Simulation summary

Within OFR2, Ag$_2$Pt$_5$Zr in No. 139 is found to have a ΔE$_f$ of -0.53 eV atom⁻¹.
Pt$_5$Co$_3$ in No. 65 (ferromagnetic configuration) was studied in r2SCAN (remark: doubtful: the run may have ended in a false, metastable or unconverged electronic or spin state), where its ΔE$_f$ equals -0.14 eV atom⁻¹.
Within PET-OMAD-S (machine-learned potential), HfNbCSi in P-3m1 is found to have a ΔE$_f$ of -0.75 eV atom⁻¹.
Pt$_7$Fe$_2$ in No. 162 was studied in PBEsol, where its ΔE$_f$ equals -0.14 eV atom⁻¹.
Within MACE-MPA-0 (machine-learned potential), ZnSc$_2$LuN in No. 123 is found to have a ΔE$_f$ of -0.95 eV atom⁻¹.
Within PBEsol, Ti2Co4AlIr in P4/mmm is found to have a ΔE$_f$ of -0.50 eV atom⁻¹.
Within PBEsol, Nb2Pt in P4/nmm is found to have a ΔE$_f$ of -0.39 eV atom⁻¹.
TaPtF$_6$ in No. 225 was studied in r2SCAN, where its ΔE$_f$ equals -2.39 eV atom⁻¹.
Cs2Li4UO6 in P-3m1 was studied in PBEsol, where its ΔE$_f$ equals -2.17 eV atom⁻¹.
Within PBEsol, InVNbC in No. 164 is found to have a ΔE$_f$ of -0.46 eV atom⁻¹.
Within r2SCAN, Mo$_4$W$_3$ in No. 42 is found to have a ΔE$_f$ of 0.00 eV atom⁻¹.
Within PET-OMat-S (machine-learned potential), Nb$_5$Te$_2$ in No. 139 (remark: doubtful: it includes the strain energy of another functional's geometry) is found to have a ΔE$_f$ of -0.23 eV atom⁻¹.
Within r2SCAN, Ru$_2$CoLa$_6$Ba$_3$ in No. 162 is found to have a ΔE$_f$ of -0.10 eV atom⁻¹.
ScTi2FeO6 in R3 was studied in r2SCAN, where its ΔE$_f$ equals -3.04 eV atom⁻¹.
Within MS0, Ti$_4$Ge$_2$SnPb in No. 10 is found to have a ΔE$_f$ of -0.32 eV atom⁻¹.
ReTi$_8$ in No. 139 was studied in HSE06, where its ΔE$_f$ equals 0.01 eV atom⁻¹.
Within PBEsol+D3(BJ), ZnLiSeH in No. 166 is found to have a ΔE$_f$ of -0.54 eV atom⁻¹.
Pb$_3$Mg$_2$S$_4$Se in No. 44 was studied in HSE06, where its ΔE$_f$ equals -0.76 eV atom⁻¹.
Within r2SCAN, GaTlLi$_2$Se$_2$Te$_2$ in No. 1 (remark: doubtful: it includes the strain energy of another functional's geometry) is found to have a ΔE$_f$ of -0.74 eV atom⁻¹.
Within r2SCAN, Li7Al in P-1 is found to have a ΔE$_f$ of -0.05 eV atom⁻¹.
PtCo$_6$Rh in No. 187 was studied in MACE-MPA-0 (machine-learned potential), where its ΔE$_f$ equals -0.03 eV atom⁻¹.
Hg$_3$Zn$_2$Te$_5$ in No. 119 was studied in PET-OMat-S+D3(BJ) (machine-learned potential), where its ΔE$_f$ equals -0.20 eV atom⁻¹.
Cu$_9$FeTi$_2$ in No. 123 was studied in HSE06 (remark: doubtful: it relaxed to a cell whose proportions differ from the given one's by over 8%), where its ΔE$_f$ equals 0.13 eV atom⁻¹.
Zn$_3$Mg$_3$Ni$_4$Sr$_2$ in No. 65 was studied in r2SCAN, where its ΔE$_f$ equals -0.10 eV atom⁻¹.